Simulation summary

* Yb-substituted wurtzite GaN (8.33% cation-site substitution), zero stress, one Ga44Yb4N48 special quasirandom structure (SQS), single-domain: LDA (remark: the same calculation in r2SCAN+rVV10 missed its lab check) 33 component of the piezoelectric strain tensor d 4.7 pm/V, 31 component of the piezoelectric strain tensor d -2.2 pm/V, 15 component of the piezoelectric strain tensor d -3.6 pm/V, substrate-clamped piezoelectric response d33,f along c 3.22 pm/V
* (C, O)-codoped wurtzite Al0.75Sc0.25N (4.17% and 4.17% of anion sites, respectively), zero stress, one Al36Sc12C2N44O2 special quasirandom structure (SQS), single-domain: PBEsol (remark: the same calculation in r2SCAN+rVV10 missed its lab check) 33 component of the piezoelectric strain tensor d 21.9 pm/V, 31 component of the piezoelectric strain tensor d -7.7 pm/V, 15 component of the piezoelectric strain tensor d -2.6 pm/V, substrate-clamped piezoelectric response d33,f along c 12.73 pm/V
* ZrO2 (polar orthorhombic Pca2₁) doped with K on 6.25% of the cation sublattice and charge-balanced by vacancies on 4.69% of O sites, stress-free, one Zr30K2O61 SQS, monodomain, 1 = long axis, 3 = polarization direction with fluorite as the nonpolar reference: r2SCAN (remark: not checked against measurements; a more distorted form of the stress-free polar phase is lower) 33 component of the piezoelectric strain tensor d -1.0 pm/V, 31 component of the piezoelectric strain tensor d -2.4 pm/V, 32 component of the piezoelectric strain tensor d -4.7 pm/V, 15 component of the piezoelectric strain tensor d -3.6 pm/V, 24 component of the piezoelectric strain tensor d 6.7 pm/V, substrate-clamped piezoelectric response d33,f along c -3.36 pm/V
* polar orthorhombic HfO2 (space group Pca2_1) with 3.12% of the cations replaced by Y and 3.12% by Ta, stress-free, one Hf30YTaO64 SQS, monodomain, 1 = long axis, 3 = polarization direction with fluorite as the nonpolar reference: r2SCAN (remark: not checked against measurements) 33 component of the piezoelectric strain tensor d -1.6 pm/V, 31 component of the piezoelectric strain tensor d -4.1 pm/V, 32 component of the piezoelectric strain tensor d -1.7 pm/V, 15 component of the piezoelectric strain tensor d -3.3 pm/V, 24 component of the piezoelectric strain tensor d 6.8 pm/V, substrate-clamped piezoelectric response d33,f along c -3.24 pm/V
* Y-substituted wurtzite Ga0.75Sc0.25N (2.08% cation-site substitution), zero stress, one Ga35Sc12YN48 special quasirandom structure (SQS), single-domain: r²SCAN+rVV10 (remark: this method missed its lab check) 33 component of the piezoelectric strain tensor d 9.9 pm/V, 31 component of the piezoelectric strain tensor d -4.0 pm/V, 15 component of the piezoelectric strain tensor d -3.7 pm/V, substrate-clamped piezoelectric response d33,f along c 6.18 pm/V
* wurtzite AlN with Sc on 33.3% of the cation sites, with the dopants confined to every second basal plane, stress-free, Al32Sc16N48 cell, single domain: PBEsol 33 component of the piezoelectric strain tensor d 18.4 pm/V, 31 component of the piezoelectric strain tensor d -7.1 pm/V, 15 component of the piezoelectric strain tensor d -3.5 pm/V, substrate-clamped piezoelectric response d33,f along c 9.82 pm/V
* Sc-substituted wurtzite GaN (16.7% cation-site substitution), zero stress, one Ga40Sc8N48 special quasirandom structure (SQS), single-domain: r2SCAN (remark: the same calculation in r2SCAN+rVV10 missed its lab check) 33 component of the piezoelectric strain tensor d 5.4 pm/V, 31 component of the piezoelectric strain tensor d -2.4 pm/V, 15 component of the piezoelectric strain tensor d -3.1 pm/V, substrate-clamped piezoelectric response d33,f along c 3.67 pm/V
* Y-substituted wurtzite GaN (25% cation-site substitution), zero stress, one Ga36Y12N48 special quasirandom structure (SQS), single-domain: r2SCAN (remark: the same calculation in r2SCAN+rVV10 missed its lab check) 33 component of the piezoelectric strain tensor d 10.8 pm/V, 31 component of the piezoelectric strain tensor d -4.8 pm/V, 15 component of the piezoelectric strain tensor d -4.8 pm/V, substrate-clamped piezoelectric response d33,f along c 6.43 pm/V
* Hf0.5Zr0.5O2 (polar orthorhombic Pca2₁) doped with La on 12.5% of the cation sublattice and charge-balanced by vacancies on 3.12% of O sites, stress-free, one Hf14Zr14La4O62 SQS, monodomain, 1 = long axis, 3 = polarization direction with fluorite as the nonpolar reference: PBEsol (remark: not checked against measurements; functionals disagree widely) 33 component of the piezoelectric strain tensor d 0.5 pm/V, substrate-clamped piezoelectric response d33,f along c -1.66 pm/V
* wz-AlN:B,Lu with 16.7% B and 16.7% Lu as percentages of all cation sites, zero stress, one Al32B8Lu8N48 special quasirandom structure (SQS), single-domain: LDA (remark: the same calculation in r2SCAN+rVV10 missed its lab check) 33 component of the piezoelectric strain tensor d 11.7 pm/V, 31 component of the piezoelectric strain tensor d -4.6 pm/V, 15 component of the piezoelectric strain tensor d -2.5 pm/V, substrate-clamped piezoelectric response d33,f along c 7.70 pm/V
* polar o-phase HfO2 with Zr on 75% of cation sites, the dopants occupying neighbouring cation planes one after another, perpendicular to the Pca2_1 c axis, 0 GPa, relaxed Zr24Hf8O64 supercell, single domain, 1-axis on the long axis, 3-axis on the polarization vector as defined from cubic fluorite: LDA (remark: not checked against measurements) 33 component of the piezoelectric strain tensor d -3.2 pm/V, 31 component of the piezoelectric strain tensor d -0.9 pm/V, 32 component of the piezoelectric strain tensor d -2.6 pm/V, 15 component of the piezoelectric strain tensor d -1.9 pm/V, 24 component of the piezoelectric strain tensor d 8.5 pm/V, substrate-clamped piezoelectric response d33,f along c -4.43 pm/V
* La,F-codoped polar orthorhombic HfO2 (Pca2₁) with La on 6.25% of cation sites and F on 3.12% of anion sites, stress-free, one Hf30La2O62F2 SQS, monodomain, 1 = long axis, 3 = polarization direction with fluorite as the nonpolar reference: r2SCAN (remark: not checked against measurements) 33 component of the piezoelectric strain tensor d -1.8 pm/V, 31 component of the piezoelectric strain tensor d -5.0 pm/V, 32 component of the piezoelectric strain tensor d -1.1 pm/V, 15 component of the piezoelectric strain tensor d -4.3 pm/V, 24 component of the piezoelectric strain tensor d 7.4 pm/V, substrate-clamped piezoelectric response d33,f along c -3.52 pm/V
* wz-AlN:Zn,Sn with 8.33% Zn and 8.33% Sn as percentages of all cation sites, zero stress, one Al40Zn4Sn4N48 special quasirandom structure (SQS), single-domain: HSE06 (remark: the same calculation in r2SCAN+rVV10 missed its lab check) 33 component of the piezoelectric strain tensor d 6.0 pm/V, 31 component of the piezoelectric strain tensor d -2.5 pm/V, 15 component of the piezoelectric strain tensor d -3.3 pm/V, substrate-clamped piezoelectric response d33,f along c 4.46 pm/V
* polar orthorhombic (Pca21) Hf0.5Zr0.5O2 with Y on 6.25% of the cation sites, Sc on 6.25% of the cation sites and compensating vacancies on 3.12% of the O sites, stress-free, one quasi-random Hf14Zr14Y2Sc2O62 cell, single domain, axis 1 the long one and 3 along the polarization as counted from fluorite: PBEsol (remark: not checked against measurements; the polar phase is strongly distorted; functionals disagree widely) 33 component of the piezoelectric strain tensor d 0.2 pm/V, substrate-clamped piezoelectric response d33,f along c 2.25 pm/V
* polar orthorhombic ZrO2 (space group Pca2_1) with 3.12% of the cations replaced by Sr and 3.12% by Mo, stress-free, one Zr30SrMoO64 SQS, monodomain, 1 = long axis, 3 = polarization direction with fluorite as the nonpolar reference: LDA (remark: not checked against measurements) 33 component of the piezoelectric strain tensor d -3.9 pm/V, 31 component of the piezoelectric strain tensor d -2.2 pm/V, 32 component of the piezoelectric strain tensor d -2.6 pm/V, 15 component of the piezoelectric strain tensor d -2.2 pm/V, 24 component of the piezoelectric strain tensor d 10.4 pm/V, substrate-clamped piezoelectric response d33,f along c -5.61 pm/V
* wz-GaN:Mg,Hf with 16.7% Mg and 16.7% Hf as percentages of all cation sites, zero stress, one Ga32Mg8Hf8N48 special quasirandom structure (SQS), single-domain: r²SCAN+rVV10 (remark: this method missed its lab check) 33 component of the piezoelectric strain tensor d 10.1 pm/V, 31 component of the piezoelectric strain tensor d -3.9 pm/V, 15 component of the piezoelectric strain tensor d -3.5 pm/V, substrate-clamped piezoelectric response d33,f along c 6.58 pm/V
* polar orthorhombic (Pca21) HfO2 with Lu on 6.25% of the cation sites and compensating vacancies on 1.56% of the O sites, stress-free, one quasi-random Hf30Lu2O63 cell, single domain, axis 1 the long one and 3 along the polarization as counted from fluorite: HSE06 (remark: not checked against measurements) 33 component of the piezoelectric strain tensor d -1.5 pm/V, 31 component of the piezoelectric strain tensor d -3.3 pm/V, 32 component of the piezoelectric strain tensor d -1.6 pm/V, 15 component of the piezoelectric strain tensor d -3.2 pm/V, 24 component of the piezoelectric strain tensor d 5.6 pm/V, substrate-clamped piezoelectric response d33,f along c -2.86 pm/V
* wurtzite Al0.83Sc0.17N with Y on 16.7% of the cation sites, stress-free, one quasi-random Al32Sc8Y8N48 cell, single domain: PBEsol (remark: the same calculation in r2SCAN+rVV10 missed its lab check) 33 component of the piezoelectric strain tensor d 22.8 pm/V, 31 component of the piezoelectric strain tensor d -8.9 pm/V, 15 component of the piezoelectric strain tensor d -4.1 pm/V, substrate-clamped piezoelectric response d33,f along c 11.86 pm/V
* Sc,F-codoped polar orthorhombic Hf0.5Zr0.5O2 (Pca2₁) with Sc on 6.25% of cation sites and F on 3.12% of anion sites, stress-free, one Hf15Zr15Sc2O62F2 SQS, monodomain, 1 = long axis, 3 = polarization direction with fluorite as the nonpolar reference: LDA (remark: not checked against measurements) 33 component of the piezoelectric strain tensor d -2.7 pm/V, 31 component of the piezoelectric strain tensor d -1.1 pm/V, 32 component of the piezoelectric strain tensor d -2.3 pm/V, 15 component of the piezoelectric strain tensor d -1.9 pm/V, 24 component of the piezoelectric strain tensor d 7.6 pm/V, substrate-clamped piezoelectric response d33,f along c -3.85 pm/V
* wz-AlN:In,Gd with 12.5% In and 12.5% Gd as percentages of all cation sites, zero stress, one Al36In6Gd6N48 special quasirandom structure (SQS), single-domain: PBEsol (remark: the same calculation in r2SCAN+rVV10 missed its lab check) 33 component of the piezoelectric strain tensor d 9.1 pm/V, 31 component of the piezoelectric strain tensor d -4.1 pm/V, 15 component of the piezoelectric strain tensor d -5.2 pm/V, substrate-clamped piezoelectric response d33,f along c 5.88 pm/V
* wurtzite AlN with Ca on 4.17% of the cation sites and Zr on 4.17% of the cation sites, stress-free, one quasi-random Al44Ca2Zr2N48 cell, single domain: PBEsol (remark: the same calculation in r2SCAN+rVV10 missed its lab check) 33 component of the piezoelectric strain tensor d 8.7 pm/V, 31 component of the piezoelectric strain tensor d -3.5 pm/V, 15 component of the piezoelectric strain tensor d -3.5 pm/V, substrate-clamped piezoelectric response d33,f along c 6.05 pm/V
* polar orthorhombic (Pca21) HfO2 with Yb on 18.8% of the cation sites and compensating vacancies on 4.69% of the O sites, stress-free, one quasi-random Hf26Yb6O61 cell, single domain, axis 1 the long one and 3 along the polarization as counted from fluorite: r2SCAN (remark: not checked against measurements; the polar phase is strongly distorted; a more distorted form of the stress-free polar phase is lower) 33 component of the piezoelectric strain tensor d 0.4 pm/V, 31 component of the piezoelectric strain tensor d 2.0 pm/V, 32 component of the piezoelectric strain tensor d -1.3 pm/V, 15 component of the piezoelectric strain tensor d 5.6 pm/V, 24 component of the piezoelectric strain tensor d 12.6 pm/V, substrate-clamped piezoelectric response d33,f along c 0.48 pm/V
* wz-AlN:Mg,Sn with 12.5% Mg and 12.5% Sn as percentages of all cation sites, zero stress, one Al36Mg6Sn6N48 special quasirandom structure (SQS), single-domain: HSE06 (remark: the same calculation in r2SCAN+rVV10 missed its lab check) 33 component of the piezoelectric strain tensor d 7.0 pm/V, 31 component of the piezoelectric strain tensor d -2.8 pm/V, 15 component of the piezoelectric strain tensor d -3.4 pm/V, substrate-clamped piezoelectric response d33,f along c 5.09 pm/V
* wz-ZnO:Na,Sc with 4.17% Na and 4.17% Sc as percentages of all cation sites, zero stress, one Zn44Na2Sc2O48 special quasirandom structure (SQS), single-domain: r²SCAN+rVV10 (remark: this method missed its lab check) 33 component of the piezoelectric strain tensor d 16.4 pm/V, 31 component of the piezoelectric strain tensor d -7.6 pm/V, 15 component of the piezoelectric strain tensor d -13.9 pm/V, substrate-clamped piezoelectric response d33,f along c 7.41 pm/V